Relaxed structures from a DFT study of Si on Al's site next to Ti on Al's site in AlN (P63mc)

They can include metastable forms, forms that only their symmetry keeps from distorting, and reference structures, such as a clean host or a free molecule. Many lattices were held, and may come from another functional. Learned potentials proposed many of the starting structures, and made any amorphous part.

A supercell with the defect (34 Al, 36 N, 1 Si and 1 Ti atoms, charge -1, net moment 3 μB), relaxed in r2SCAN:
72
Lattice="-7.7678 -2.6908 -4.9789 7.7678 2.6908 -4.9789 4.6607 -8.0725 4.9789" pbc="T T T"
N -1.56 -0.895 -8.053
N 1.555 -0.885 -8.035
Al 0.008 -1.793 -7.477
N 1.536 -4.48 -5.559
N 0.013 -1.784 -5.577
N 3.119 -1.78 -5.575
N 4.64 0.909 -5.584
N 4.675 -4.492 -5.542
N -1.63 -4.415 -5.537
N -3.043 -1.826 -5.529
Al 1.553 -6.271 -4.988
Al 4.665 -6.289 -4.976
Al 0.006 -3.564 -4.989
Al 3.114 -3.585 -4.991
Si -3.064 -3.514 -4.967
Al -1.506 -0.875 -4.966
Al 1.57 -0.895 -4.985
Al 4.661 -0.887 -4.989
Al 6.19 1.813 -4.98
N -3.088 -3.563 -3.178
N -1.538 -6.275 -3.068
N 1.554 -6.303 -3.109
N 4.66 -6.289 -3.083
N 7.764 -6.282 -3.075
N -0.021 -3.573 -3.114
N 6.226 -3.571 -3.085
N -1.546 -0.886 -3.082
N 1.55 -0.896 -3.092
N 4.669 -0.885 -3.112
N -4.636 -6.286 -2.966
N 3.11 -3.591 -3.045
N 7.749 -0.9 -3.05
Al -3.11 -7.172 -2.479
Al 0.009 -7.185 -2.48
Al 3.105 -7.168 -2.49
Al 6.207 -7.178 -2.479
Al -4.671 -4.515 -2.52
Al -1.535 -4.485 -2.484
Al 1.512 -4.502 -2.507
Al 4.681 -4.495 -2.486
Al 7.764 -4.478 -2.485
Al -3.102 -1.766 -2.494
Al 0.011 -1.797 -2.478
Al 3.11 -1.765 -2.477
Al 6.195 -1.783 -2.509
Al 9.343 -1.777 -2.516
Al 4.668 0.884 -2.495
N 1.328 -4.693 -0.689
N -1.579 -9.904 -0.577
N -0.02 -7.262 -0.586
N 3.113 -7.183 -0.589
N 6.219 -7.184 -0.583
N -1.577 -4.465 -0.601
N 4.769 -4.545 -0.628
N 7.768 -4.464 -0.588
N 10.867 -4.471 -0.593
N -0.071 -1.764 -0.606
N 3.282 -1.441 -0.639
Ti 2.948 -3.504 -0.216
Al -0.032 -9.029 0.009
Al -1.538 -6.27 -0.011
Al 1.52 -6.346 0.008
Al 4.671 -6.269 0.008
Al 7.752 -6.268 0.003
Al 0.052 -3.563 0.005
Al 6.195 -3.593 0.015
Al 1.57 -0.998 0.013
N 1.552 -6.29 1.907
N 4.673 -6.283 1.909
N 7.773 -6.293 1.912
Al 3.114 -7.163 2.493
Al 6.211 -7.192 2.511

A supercell with the defect (34 Al, 36 N, 1 Si and 1 Ti atoms, charge -1, net moment 3 μB), relaxed in HSE06:
72
Lattice="-7.7678 -2.6908 -4.9789 7.7678 2.6908 -4.9789 4.6607 -8.0725 4.9789" pbc="T T T"
N -1.559 -0.895 -8.054
N 1.555 -0.882 -8.033
Al 0.009 -1.793 -7.479
N 1.533 -4.481 -5.554
N 0.012 -1.784 -5.577
N 3.119 -1.778 -5.573
N 4.64 0.91 -5.588
N 4.676 -4.493 -5.535
N -1.632 -4.414 -5.537
N -3.045 -1.83 -5.53
Al 1.553 -6.273 -4.989
Al 4.665 -6.291 -4.974
Al 0.004 -3.564 -4.989
Al 3.113 -3.584 -4.993
Si -3.066 -3.516 -4.974
Al -1.508 -0.875 -4.968
Al 1.57 -0.895 -4.986
Al 4.663 -0.885 -4.993
Al 6.192 1.813 -4.984
N -3.091 -3.564 -3.186
N -1.538 -6.276 -3.067
N 1.555 -6.307 -3.11
N 4.659 -6.287 -3.082
N 7.763 -6.281 -3.075
N -0.021 -3.572 -3.114
N 6.225 -3.569 -3.084
N -1.549 -0.885 -3.084
N 1.55 -0.899 -3.091
N 4.675 -0.88 -3.117
N 3.105 -3.583 -3.039
N 7.75 -0.9 -3.049
N -4.634 -6.29 -2.942
Al -3.108 -7.175 -2.473
Al 0.009 -7.186 -2.48
Al 3.106 -7.169 -2.489
Al 6.206 -7.176 -2.477
Al -4.673 -4.516 -2.52
Al -1.536 -4.485 -2.486
Al 1.511 -4.508 -2.511
Al 4.678 -4.493 -2.483
Al 7.763 -4.477 -2.486
Al -3.104 -1.766 -2.498
Al 0.005 -1.794 -2.482
Al 3.12 -1.756 -2.49
Al 6.197 -1.782 -2.509
Al 9.342 -1.777 -2.512
Al 4.67 0.886 -2.496
N 1.33 -4.691 -0.694
N 3.283 -1.446 -0.651
N -1.579 -9.906 -0.576
N -0.021 -7.262 -0.585
N 3.113 -7.184 -0.588
N 6.22 -7.185 -0.581
N -1.578 -4.465 -0.604
N 4.772 -4.546 -0.629
N 7.769 -4.465 -0.588
N 10.867 -4.471 -0.594
N -0.069 -1.764 -0.61
Ti 2.95 -3.505 -0.187
Al -0.034 -9.029 0.009
Al -1.538 -6.269 -0.01
Al 1.519 -6.343 0.005
Al 4.672 -6.268 0.007
Al 7.752 -6.268 0.002
Al 0.056 -3.563 0.004
Al 6.195 -3.595 0.015
Al 1.573 -1.001 0.014
N 1.551 -6.289 1.906
N 4.674 -6.284 1.911
N 7.773 -6.294 1.912
Al 3.113 -7.162 2.491
Al 6.211 -7.194 2.512

A supercell with the defect (34 Al, 36 N, 1 Si and 1 Ti atoms, charge -1, net moment 3 μB), relaxed in PBEsol:
72
Lattice="-7.7678 -2.6908 -4.9789 7.7678 2.6908 -4.9789 4.6607 -8.0725 4.9789" pbc="T T T"
N -1.56 -0.896 -8.051
N 1.556 -0.886 -8.037
Al 0.008 -1.794 -7.479
N 1.54 -4.477 -5.566
N 0.013 -1.785 -5.579
N 3.119 -1.784 -5.581
N 4.639 0.909 -5.58
N 4.671 -4.487 -5.548
N -1.631 -4.416 -5.537
N -3.047 -1.83 -5.529
Al 1.552 -6.268 -4.989
Al 4.663 -6.285 -4.98
Al 0.005 -3.566 -4.994
Al 3.112 -3.584 -4.987
Si -3.067 -3.521 -4.96
Al -1.507 -0.878 -4.965
Al 1.57 -0.895 -4.989
Al 4.659 -0.888 -4.987
Al 6.19 1.812 -4.978
N -3.089 -3.564 -3.171
N -1.54 -6.277 -3.065
N 1.553 -6.298 -3.105
N 4.66 -6.288 -3.085
N 7.765 -6.282 -3.073
N -0.024 -3.575 -3.115
N 6.226 -3.572 -3.087
N -1.544 -0.89 -3.078
N 1.55 -0.896 -3.094
N 4.665 -0.888 -3.108
N 7.751 -0.902 -3.052
N -4.639 -6.284 -3.013
N 3.107 -3.592 -3.045
Al -3.115 -7.169 -2.487
Al 0.009 -7.185 -2.48
Al 3.105 -7.168 -2.489
Al 6.207 -7.177 -2.479
Al -4.667 -4.516 -2.527
Al -1.539 -4.487 -2.483
Al 1.511 -4.496 -2.509
Al 4.681 -4.493 -2.493
Al 7.763 -4.479 -2.484
Al -3.101 -1.767 -2.491
Al 0.016 -1.8 -2.477
Al 3.106 -1.769 -2.474
Al 6.193 -1.785 -2.505
Al 9.345 -1.778 -2.524
Al 4.667 0.883 -2.492
N 1.357 -4.671 -0.674
N -1.58 -9.901 -0.578
N -0.016 -7.257 -0.585
N 3.113 -7.184 -0.588
N 6.217 -7.181 -0.582
N -1.573 -4.463 -0.598
N 4.756 -4.541 -0.628
N 7.763 -4.46 -0.585
N 10.866 -4.472 -0.59
N -0.061 -1.767 -0.598
N 3.27 -1.465 -0.623
Ti 2.979 -3.519 -0.232
Al -0.028 -9.03 0.01
Al -1.537 -6.27 -0.013
Al 1.527 -6.342 0.014
Al 4.667 -6.272 0.012
Al 7.749 -6.264 0.005
Al 0.044 -3.566 0.007
Al 6.189 -3.588 0.019
Al 1.568 -0.98 0.014
N 1.552 -6.292 1.911
N 4.672 -6.283 1.912
N 7.773 -6.292 1.914
Al 3.114 -7.166 2.495
Al 6.211 -7.191 2.509

A supercell with the defect (34 Al, 36 N, 1 Si and 1 Ti atoms, charge -1, net moment 3 μB), relaxed in RPBE:
72
Lattice="-7.7678 -2.6908 -4.9789 7.7678 2.6908 -4.9789 4.6607 -8.0725 4.9789" pbc="T T T"
N -1.561 -0.895 -8.051
N 1.555 -0.884 -8.035
Al 0.008 -1.793 -7.48
N 1.539 -4.478 -5.567
N 0.014 -1.784 -5.579
N 3.12 -1.782 -5.581
N 4.638 0.909 -5.581
N 4.674 -4.49 -5.545
N -1.63 -4.417 -5.537
N -3.043 -1.826 -5.529
Al 1.552 -6.268 -4.991
Al 4.664 -6.287 -4.978
Al 0.007 -3.565 -4.995
Al 3.114 -3.584 -4.992
Si -3.063 -3.516 -4.961
Al -1.504 -0.876 -4.965
Al 1.571 -0.895 -4.989
Al 4.659 -0.887 -4.988
Al 6.187 1.814 -4.978
N -3.087 -3.564 -3.171
N -1.538 -6.276 -3.065
N 1.554 -6.3 -3.108
N 4.66 -6.288 -3.083
N 7.765 -6.282 -3.073
N -0.024 -3.574 -3.117
N 3.108 -3.593 -3.05
N 6.226 -3.572 -3.086
N -1.543 -0.888 -3.078
N 1.55 -0.896 -3.095
N 4.665 -0.888 -3.109
N -4.634 -6.285 -2.995
N 7.749 -0.902 -3.05
Al -3.109 -7.171 -2.483
Al 0.01 -7.185 -2.48
Al 3.105 -7.167 -2.489
Al 6.207 -7.176 -2.479
Al -4.667 -4.514 -2.526
Al -1.537 -4.486 -2.482
Al 1.511 -4.497 -2.513
Al 4.68 -4.493 -2.491
Al 7.764 -4.479 -2.485
Al -3.1 -1.766 -2.491
Al 0.016 -1.8 -2.476
Al 3.105 -1.771 -2.475
Al 6.192 -1.785 -2.507
Al 9.345 -1.777 -2.525
Al 4.667 0.882 -2.493
N 1.341 -4.685 -0.683
N -1.581 -9.905 -0.577
N -0.019 -7.262 -0.584
N 3.114 -7.183 -0.588
N 6.218 -7.181 -0.582
N -1.574 -4.463 -0.598
N 4.758 -4.54 -0.625
N 7.764 -4.462 -0.586
N 10.866 -4.471 -0.591
N -0.069 -1.765 -0.6
N 3.275 -1.451 -0.627
Ti 2.959 -3.512 -0.223
Al -0.03 -9.034 0.01
Al -1.536 -6.27 -0.013
Al 1.523 -6.348 0.012
Al 4.669 -6.27 0.011
Al 7.749 -6.265 0.005
Al 0.048 -3.564 0.007
Al 6.192 -3.589 0.018
Al 1.566 -0.99 0.014
N 1.553 -6.291 1.91
N 4.673 -6.283 1.912
N 7.773 -6.293 1.914
Al 3.115 -7.165 2.495
Al 6.212 -7.193 2.51
